Simulation summary

F diffusion along the coincidence interface of Rh(111) with N-terminated wurtzite AlN(000-1) (4:3 supercell match, relative rotation 30°, with the strain (-0.1% and -0.1%) applied to AlN) was studied in r²SCAN (remark: this method missed its lab check; an idealized interface), where its segregation energy from its most stable site in bulk Rh (negative if bound) equals -2.02 eV.

the gas-phase protolysis Ni(CH2CHCH2)Cp + HBr → NiCpBr + CH3CHCH2 was studied in ωB97X-D3(BJ), where its reaction entropy at 298 K and 1 bar equals 45.8 J/(mol K) and its zero-point contribution to the reaction enthalpy equals 8.6 kJ/mol.

the gas-phase silylation Hf(N(CH3)2)4 + SiHCl3 → Hf(N(CH3)2)3(SiCl3) + HN(CH3)2 was studied in transition-state theory with Eckart tunneling on ωB97M-V//ωB97X-D3(BJ) (remark: not checked against measurements), where its log10 of the rate constant in cm³ molecule⁻¹ s⁻¹ (100 °C, high-pressure limit) equals -22.3, its log10 of the rate constant in cm³ molecule⁻¹ s⁻¹ (200 °C, high-pressure limit) equals -20.8, its log10 of the rate constant in cm³ molecule⁻¹ s⁻¹ (300 °C, high-pressure limit) equals -19.8 and its log10 of the rate constant in cm³ molecule⁻¹ s⁻¹ (400 °C, high-pressure limit) equals -19.1.

The H_i-V_As associate in ZB gallium(III) arsenide (total magnetic moment 1 μB for q = +1 and 0 μB for q = 0) was studied in HISS (remark: one charge is never the lowest (negative U); this method missed its lab check), where its transition level above valence band (+1/0) equals 0.62 eV and its transition level below conduction band (+1/0) equals 1.10 eV.

AlH3(N(CH3)3)* → AlH3* + N(CH3)3* on Mo(110) precovered with 14.3 Al per nm² (A = 1.12 nm²) was studied in rev-vdW-DF2 (remark: this method missed its lab check on clean surfaces' barriers; the clean surface was searched harder than the layer), where its energy of the transition state less that on the clean surface, both relative to the gas equals 1.12 eV.

Within transition-state theory on r2SCAN+rVV10, the reaction Si-N + HCl → Si-Cl + H-N of one molecule with one Si-N bond in silicon-rich hydrogenated amorphous silicon nitride (SiN:H) with 13% H (modelled as Si52N56H16) (at one 1.76 Å bond picked for a low transition state, with the attacked Si bonded to 3 N and 1 Si, and the leaving N to 3 Si at angles of 106° and 117° to the bond) (remark: not checked against measurements; the glass is a bond-switching model; may be several orders of magnitude too high; the highest of 2 saddles; the attacked bond doesn't fully break; no tunnelling or back reaction) is found to have a log10 of the rate constant in s⁻¹ (once the molecule is beside the bond, 25 °C) of 8.9 and a log10 of the rate per bond in s⁻¹ (in equilibrium with the gas at 1 bar, 25 °C) of 8.3.

An In atom (neighbours O at 2.09, 2.10, 2.11, 2.20 and 2.26 Å; nearest metal In at 3.24 Å; 5.76 Å from the defect) at an O vacancy holding one H (charge 0; as H on metal; the missing O was bonded to 2 Ga and 1 Zn; nearest metals Ga at 1.7 Å, Ga at 1.9 Å, Zn at 2.6 Å, Ga at 3.0 Å and Ga at 3.2 Å) in amorphous phase of In-Ga-Zn-O with 1:2:1 cation stoichiometry was studied in HSE06 on r2SCAN geometries (remark: a learned potential made the glass; it may ionize in a larger cell; this form is never the stable one in HSE06), where its net s spin on the atom (in its PAW sphere) equals 0.006 electrons, its net p spin on the atom (in its PAW sphere) equals 0.002 electrons and its net d spin on the atom (in its PAW sphere) equals 0.001 electrons.

Within LAK on r2SCAN geometries, an O atom (bonded to 1 In and 2 Ga; 2.74 Å from the defect) at an O vacancy holding one H (charge +1; as H on metal; the missing O was bonded to 2 In and 2 Ga; nearest metals Ga at 1.8 Å, Ga at 2.1 Å, In at 2.5 Å, In at 2.6 Å and In at 3.6 Å) in amorphous phase of In-Ga-Zn-O with 3:2:1 cation stoichiometry (remark: such values missed their lab check; a learned potential made the glass) is found to have a quadrupole coupling C_Q of ¹⁷O of 4.81 MHz.

outward diffusion of O at the Al-terminated RuAl(100) surface (the most weakly bound atom of an adsorbed layer of 5.6 O atoms/nm² (4 per cell), with the others left on the surface, from its most stable site up to 2.15 Å deep to that on the surface) was studied in RPBE on rescaled rev-vdW-DF2 geometries (remark: not checked against measurements; metastable, as a structure with another adatom moved lies lower; the saddle leads to a state with another adatom moved; not the effective barrier, as the route passes a lower minimum that would trap the atom), where its energy of the saddle point relative to the starting site (without zero-point energy) equals 0.27 eV.

a single oxygen vacancy near the interface between (100)-oriented orthorhombic Hf0.5Zr0.5O2 and the amorphous Al2O3 beneath it (5.9 Å into the orthorhombic Hf0.5Zr0.5O2 from interface 1, total charge +1, reaction: H in the O vacancy → the vacancy + H on a nearby anion) was studied in r²SCAN (remark: one path at one site in one model; the end is hardly a minimum; only H's modes are counted, with one too many at the saddle; not checked against measurements), where its zero-point correction to the forward barrier (with hydrogen) equals 0.051 eV, its zero-point correction to the forward barrier (with deuterium) equals 0.036 eV, its zero-point correction to the reverse barrier (with hydrogen) equals -0.060 eV, its zero-point correction to the reverse barrier (with deuterium) equals -0.042 eV, its zero-point correction to the reaction energy (with hydrogen) equals 0.111 eV and its zero-point correction to the reaction energy (with deuterium) equals 0.079 eV.

A Ga atom (bonded to 4 O at 1.80 to 1.94 Å) in amorphous GaZnO_x (Ga/Zn = 2/1) (no defects, quench #6) was studied in HSE06 on r2SCAN geometries (remark: such values missed their lab check; a learned potential made the glass), where its quadrupole coupling C_Q of ⁷¹Ga equals 21.8 MHz.

the aqueous cleavage of the Si-As bond of SiF3-AsH2 (a cluster model of arsenic-doped silicon) by water (3 further explicit waters, in pure water, associative path) was studied in DLPNO-CCSD(T)/CBS//B3LYP-D4 plus ωB97M-V/SMD solvation (remark: this method missed its lab check; in ωB97M-V/SMD it lies below a neighboring minimum, so is no barrier from that side), where its Gibbs energy of the first transition state relative to the separated reactants (Si-O forms, 25 °C) equals 36.2 kJ/mol and its Gibbs energy of the second transition state relative to the separated reactants (H transfer, 25 °C) equals 29.0 kJ/mol.

Al(N(CH3)2)2Cp adsorbed on Al-terminated NiAl(100) was studied in RPBE//rev-vdW-DF2 (remark: the same calculation in rev-vdW-DF2 missed its lab check; an adsorbate's ring lies on the surface, and has nearly left its metal), where its formation energy (against Al(N(CH3)2)2Cp(g)) equals -1.96 eV and its formation energy (against Al(s), CH4(g), NH3(g) and H2(g)) equals 9.01 eV.

Within RPBE//rev-vdW-DF2, the reaction Cu(hfac)(vtms)* + H* → Cu(vtms)* + Hhfac* on Cu(111) (Hhfac: hexafluoroacetylacetone (enol), hfac: hexafluoroacetylacetonate, vtms: vinyltrimethylsilane, SiC5H12) (remark: the saddle is only one stage's, and another may be higher; DFT didn't follow the whole path) is found to have an activation barrier from the separately adsorbed reactants of 0.80 eV.

Within HSE, an added In atom (bonded to 1 H at 1.98 Å and 3 Si at 2.50 to 2.53 Å; 3.9 Å into the Si from the interface) at In on Si's site with added H (charge 0; 3.2 Å into the Si from the interface) in a stack of (001)Si/SiO2 structure (remark: one small model of the interface) is found to have an intrinsic-atomic-orbital (IAO) charge of In (ground state) of 0.12 e.

The band of the symmetric C-H stretch of CH3 bonded to N (mixed with the C-H stretch of CH2 bonded to C and N; one mode per cell) at the reacting site before the step N-Hf(NH2)(NEtMe)2* + NH3 → N-Hf(NH2)2(NEtMe)* + HNEtMe (earlier: Hf(NEtMe)4 binds at N-H and loses NEtMe as HNEtMe, then NH3 replaces the grafted group's NEtMe with NH2, releasing HNEtMe) on (0001)-oriented β-Si3N4 with 6.0 NH2 and 6.0 NH surface species per nm² (simulation cell of 1.5 nm²) was studied in GGA-PBEsol, where its mean length of the stretching bonds equals 1.114 Å.

Within HSE06 (partly with r2SCAN force constants) + T-matrix, the Ni_i defect in alpha-gallia (charge state +2, 2 unpaired electrons) (remark: not checked against measurements; the defect's scattering is probably a little low; a charged defect's resonance can depend on the cell's size; leaves out scattering by the defect's spin or reorientation) is found to have a lowest resonant phonon-scattering frequency (sharp or broad, from the scattering phase shifts) of 3.9 THz.

Within optB86b-vdW on r2SCAN geometries, dissolved Be in metallic rhodium (Rh) (Fm-3m) (remark: the same calculation in r2SCAN missed its lab check on differences between solutes) is found to have an equilibrium activation energy of diffusion by vacancies, from its most stable site of 3.21 eV.

Within PBEsol on r2SCAN geometries, the recoil ejection of Cl from the surface of Cl-Ge(100)(2×1) with one Ge-Cl bond on each dimer atom (kick 25° from the outward normal at a random open azimuth to the outermost Cl, which has 1 Cl-Ge bond to the surface, 1.28 nm² cell at 0 K) (remark: the same calculation in r2SCAN missed its lab check on differences between elements' cohesive energies) is found to have a frozen-atom removal energy (to take neutral Cl far away with every atom frozen) of 3.77 eV.

Within r²SCAN, the S_O-Mg_Hf associate in m-hafnium dioxide (O site (3 × Hf, 2.04–2.14 Å), q = +2) (remark: such values missed their lab check, which had only other elements; the frozen core may make Hf's shifts 10 to 20% too large) is found to have an initial-state Hf 4f binding-energy shift from the perfect crystal (one atom 3.2 Å from the defect's centre) of 0.55 eV, an initial-state Hf 4f binding-energy shift from the perfect crystal (one atom 3.6 Å from the defect's centre, the lower in value of 2 sorts there) of 0.28 eV and an initial-state Hf 4f binding-energy shift from the perfect crystal (one atom 3.6 Å from the defect's centre, the higher in value of 2 sorts there) of 0.68 eV.

Within r2SCAN+rVV10, a free-standing rutile (P42/mnm) GeO2(110) slab with 6 cation layers (2×1 cell, bare, 2 Al on Ge sites and 1 O vacancy per 36 Å² cell, dopants in the middle layers) (remark: not checked against measurements) is found to have a mean effective coordination number of Al of 4.9, a mean bond length of Al of 1.823 Å, a mean Bader charge of Al of 2.51 e, a shortest distance from Al to Al of 2.57 Å, a shortest distance from Al to O vacancy of 2.12 Å and a mean change in the bond vectors far from the dopants of 0.02 Å.

Within HISS, an O vacancy near the interface of HfO2/SiO2 on Si(001) (model 2) (1.0 Å into amorphous SiO2 from interface 3 (second SiO2/HfO2 interface), site bonded to 2 Si) (remark: one site in one model; one charge is only metastable; the same calculation in HSE06 missed its lab check) is found to have a transition level above valence band of Si (+1/0) of -0.43 eV.

An O atom (bonded to 3 In and 1 Zn; 3.78 Å from the defect) at an O vacancy holding one H (charge -1; as H on metal; the missing O was bonded to 3 In and 1 Zn; nearest metals In at 2.2 Å, In at 2.2 Å, Zn at 2.3 Å, In at 2.3 Å and In at 3.1 Å) in amorphous InZnO_x (In/Zn = 1/2) was studied in r²SCAN (remark: not checked against measurements; a learned potential made the glass; it may ionize in a larger cell; metals trap two of the electrons, and in HSE06 such forms are almost never as stable as charge +1; without the cell's charged background, about 0.2 eV higher per unit of positive charge; with the core hole its sign may differ), where its initial-state O 1s binding-energy shift (relative to its element's mean in the defect-free film) equals -0.28 eV and its initial-state O 1s binding-energy shift (relative to the same atom without the defect) equals -0.08 eV.

Within HSE06 ΔSCF on r2SCAN geometries, an O atom (neighbours Ga at 1.83 Å (which has 4 O), Zn at 1.92 Å (4 O), In at 2.09 Å (6 O)) in amorphous phase of In-Ga-Zn-O with 1:1:4 cation stoichiometry (no defects, quench #6) (remark: not checked against measurements; a learned potential made the glass) is found to have a core-level O 1s binding-energy shift (relative to its element's mean in the defect-free film) of 0.42 eV.

Within r²SCAN, interstitial H in amorphous Sn-Zn oxide (Sn:Zn = 1:1) (mean over O sites bonded to 3 Sn + 1 Zn) (remark: a learned potential made the glass; not checked against measurements) is found to have an energy relative to the average O site (charge +1) of 0.26 eV.

Within HSE06 on r2SCAN geometries, an O atom (bonded to 1 In and 3 Zn at 1.89 to 2.14 Å) in amorphous In-Zn oxide (In:Zn = 1:1) (defect-free, quenched sample 7) (remark: such values missed their lab check; a learned potential made the glass) is found to have a quadrupole coupling C_Q of ¹⁷O of -2.47 MHz.

An O atom (bonded to 3 In; 3.71 Å from the defect) at interstitial H (charge -1; as H on metal; nearest metals In at 1.8 Å, Ga at 2.1 Å, In at 2.7 Å, In at 2.9 Å and In at 3.3 Å) in amorphous In-Ga oxide (In:Ga = 3:1) was studied in HSE06 on r2SCAN geometries (remark: such values missed their lab check; a learned potential made the glass; usually not the lowest form at this charge), where its quadrupole coupling C_Q of ¹⁷O equals 4.75 MHz.

The Nb_Sc defect in C-type scandium(III) oxide (site 8a, first coordination shell 6 × O, average site–O distance 2.12 Å) was studied in G0W0 from r2SCAN + r2SCAN relaxation energies (remark: less sure for a partly filled d or f shell; the host's gap may be too narrow; not converged with the cell's size; not checked against measurements), where its transition level above valence band (+2/+1) equals 3.71 eV.

An O atom (bonded to 3 In and 1 Zn at 2.01 to 2.23 Å) in amorphous InGaZnO4 (cooled at 3 K/ps) (defect-free, quenched sample 6) was studied in r²SCAN (remark: such values missed their lab check; a learned potential made the glass), where its quadrupole coupling C_Q of ¹⁷O equals 2.52 MHz and its field-gradient asymmetry η equals 0.31.

Within HSE, the Be_Zr defect in ordered Hf0.5Zr0.5O2 (P21) (alloy with an ordered atomic arrangement) (remark: the host's gap may be too narrow) is found to have a transition level above valence band (+3/+2) of 0.93 eV, a transition level below conduction band (+3/+2) of 4.81 eV, a transition level above valence band (+2/-2) of 1.31 eV and a transition level below conduction band (+2/-2) of 4.43 eV.

the product complex of the gas-phase protolysis NbCp(CO)4 + CH3OH → Nb(CH3O)(CO)4 + CpH (multiplicity = 1) was studied in r2SCAN-D4//ωB97X-D3(BJ) (remark: not checked against measurements), where its enthalpy at 298 K relative to the separated reactants equals 103.0 kJ/mol.

Within r²SCAN, one extra Pt atom in 7% F fluorosilicate glass (SiOF) (EF halfway between the valence and conduction band edges) (remark: not checked against measurements; the glass is a bond-switching model) is found to have a most stable charge state of 0.00 e.